Computed values

compound  symmetry  functional  result
Na2HgIn2Br6  C2/m  r2SCAN+rVV10  Hg-site Vzz -4.01 ×10²¹ V/m²; asymmetry parameter of the electric field gradient at Hg 0.92
La6NiIn2  P-62m  DFT (r2SCAN)  Ni-site Vzz 8.01 ×10²¹ V/m²; asymmetry parameter of the electric field gradient at Ni 0.02; magnitude of the Ni quadrupole coupling constant 31.4 MHz; highest Ni NQR frequency 15.7 MHz; In-site Vzz 14.6 ×10²¹ V/m²; asymmetry parameter of the electric field gradient at In 0.05
LuPtGa  Pnma  DFT (r2SCAN)  Pt-site Vzz 29.6 ×10²¹ V/m²; asymmetry parameter of the electric field gradient at Pt 0.35
KNaHgTe2  I-4m2  r2SCAN+rVV10  Hg-site Vzz -0.36 ×10²¹ V/m²; asymmetry parameter of the electric field gradient at Hg 0.00; magnitude of the Hg quadrupole coupling constant 3.34 MHz; highest Hg NQR frequency 1.67 MHz
Hf2Fe3Ir  R-3m  DFT (r2SCAN)  Hf-site Vzz 1.57 ×10²¹ V/m²; magnitude of the Hf quadrupole coupling constant 128 MHz; highest Hf NQR frequency 27.5 MHz
Cu14AuAs  Amm2  DFT (r2SCAN)  Au-site Vzz -13.2 ×10²¹ V/m²; asymmetry parameter of the electric field gradient at Au 0.94; magnitude of the Au quadrupole coupling constant 174 MHz; highest Au NQR frequency 99.1 MHz
RuIrSb6  C2/m  r2SCAN+rVV10  Ir-site Vzz 6.58 ×10²¹ V/m²; asymmetry parameter of the electric field gradient at Ir 0.19
RbHg2InBr8  P-1  r2SCAN+rVV10  Hg-site Vzz -32.4 ×10²¹ V/m²; asymmetry parameter of the electric field gradient at Hg 0.47